Calculated properties

| Crystal | Symmetry | Case | Method | Remark | Result |
|---|---|---|---|---|---|
| rhodium aluminide | Pm-3m | substitutional Sc on the Al sublattice at an anti-phase boundary on (110), R = 1/2[1-11], after in-plane sliding away from the ideal structure | PBEsol on r2SCAN geometries | not checked against measurements | segregation energy at the site closest to the fault plane (negative = bound) -0.027 eV |
| iridium | Fm-3m | Ag substituting for Ir at the (111) coherent twin boundary | DFT-r2SCAN | not checked against measurements | segregation energy at the site closest to the fault plane (negative = bound) -0.170 eV |
| indium nitride | P6_3mc | P replacing N at the I1 fault, (0001) plane,, q = 0 | DFT-r2SCAN | not checked against measurements | segregation energy at the site closest to the fault plane (negative = bound) -0.076 eV; Δγ per 1% of sites (dilute random solution estimate) -0.9 mJ/m² |
| titanium | P6_3/mmc | hafnium on a titanium site at an I2-type (0001) stacking fault | PBEsol on r2SCAN geometries | not checked against measurements | segregation energy at the site closest to the fault plane (negative = bound) -0.045 eV |
| aluminum nitride | P6_3mc | He interstitial at the (0001) I2 stacking fault, q = 0 | DFT-r2SCAN | not checked against measurements | ΔE_seg, most favourable site in the fault, negative values favouring segregation 0.313 eV; segregation energy at the lowest-energy site near the fault (negative = bound) -0.007 eV |
| ruthenium | P6_3/mmc | Sb substituting for Ru at the (10-12) coherent twin boundary | PBEsol on r2SCAN geometries | not checked against measurements; the reference site may not be converged | segregation energy at the smaller site in the fault plane (negative = bound) -0.280 eV; segregation energy at the lowest-energy site near the fault (negative = bound) -0.434 eV |
| copper | Fm-3m | Li substituting for Cu at the unstable stacking fault for 1/2[1-10] slip on (110) | DFT-r2SCAN | not checked against measurements | segregation energy at the site closest to the fault plane (negative = bound) -0.163 eV |
| one platinum atom incorporated in delta-phase Ni2Si at the silicon lattice site 3.1 Å below the (100) surface terminated by nickel | - | shortest axis b, longest axis c | r2SCAN+rVV10 on rescaled rev-vdW-DF2 geometries | the same calculation in rev-vdW-DF2 missed its lab check on pure metals; a whole plane shifted sideways, so it may depend on the slab's size | impurity segregation energy, E(this site) − E(same site type 3.5 Å deep) -0.07 eV |
| aluminum | Fm-3m | Co substituting for Al at the (111) coherent twin boundary | PBEsol on r2SCAN geometries | not checked against measurements | segregation energy at the site closest to the fault plane (negative = bound) 0.038 eV; segregation energy at the lowest-energy site near the fault (negative = bound) -0.022 eV |
| SiC | P63mc | Pb on Si's site at the single Shockley stacking fault (3,1) on (0001), 4H polytype, Zhdanov numbers counted towards the Si face, charge 0 | HSE06 on r2SCAN geometries (VASP) | not checked against measurements | E_seg (site nearest the SF plane vs. bulk h site, negative = bound) 0.050 eV; minimum segregation energy near the stacking fault (bulk h-site reference, negative for binding) 0.001 eV |
| Mg_Si defect 3.0 Å beneath the Co/Si-terminated (100) surface of CoSi | - | - | BEEF-vdW on rescaled rev-vdW-DF2 geometries | the same calculation in rev-vdW-DF2 missed its lab check on pure metals | impurity segregation energy, E(this site) − E(same site type 4.4 Å deep) 0.00 eV |
| Hf substituting for one Ir atom at a depth of 0.8 Å in Si-terminated IrSi(011) | - | shortest axis b, longest axis c | r2SCAN+rVV10 on rescaled rev-vdW-DF2 geometries | the same calculation in rev-vdW-DF2 missed its lab check on pure metals; reference state: a whole plane shifted sideways, so it may depend on the slab's size | impurity segregation energy, E(this site) − E(same site type 3.5 Å deep) 0.19 eV |
| aluminum phosphide | F-43m | calcium replacing aluminum at the intrinsic stacking fault on the (111) plane, q = -1 | r2SCAN (VASP) | not checked against measurements; uncertain by about 0.005 eV from the potential step across the fault | dopant segregation energy at the site closest to the fault plane, taken from the side of the polar fault with the lower dopant energy, negative values meaning segregation is favored -0.144 eV |
| rhodium | Fm-3m | beryllium replacing rhodium at the intrinsic stacking fault on the (111) plane | RPBE on r2SCAN geometries | not checked against measurements | segregation energy at the site closest to the fault plane (negative = bound) -0.161 eV |
| gallium nitride | P6_3mc | N-site Sb at an IDB* on the (10-10) plane, q = 0 | HSE06 on r2SCAN geometries | not checked against measurements | segregation energy at the site closest to the fault plane (negative = bound) 0.224 eV; segregation energy at the lowest-energy site near the fault (negative = bound) -0.044 eV |
| indium phosphide | F-43m | yttrium replacing indium at the intrinsic stacking fault on the (111) plane, q = 0 | r2SCAN (VASP) | not checked against measurements | segregation energy at the site closest to the fault plane (negative = bound) -0.096 eV; change in the fault energy per 1% of sites (of the In sites, estimated for a dilute random solution) -1.9 mJ/m² |